Calculated properties

Formula  Space group  Case  Method  Density of states within about 0.2 eV of the Fermi level [states/eV per atom]  Energy relative to the unstrained cell [meV/atom]  Uniaxial stress, positive in tension [GPa]
AuBiAsBr  R3m, No. 160  uniaxially strained by -1.6% along [1$\bar{1}$00]  PBE+D3(BJ)  0.137  0.887  -0.518